DFT results

TiTaMo4 (space group Cmmm), neutral Ti vacancy, 36-atom cell, from the pure elements; DFT (PBEsol); energy of formation 4.54 eV
Y8P3S4 (space group C2/m), v_P⁰ (site 2 of 2), 30-atom cell, from the pure elements; DFT (PBEsol); energy of formation 3.58 eV
SnGe3Te4 (space group Pm), Ge_Te⁰ (site 3 of 4), 32-atom cell, from the pure elements; hybrid DFT (HSE06) (remark: doubtful: it includes the strain energy of another functional's geometry); energy of formation 1.78 eV
ordered Rb0.5K0.5LiSe (space group P4mm), neutral K antisite on the Rb site, 48-atom simulation cell, with respect to the elemental phases; AM05 (remark: doubtful: it includes the strain energy of another functional's geometry); energy of formation -0.08 eV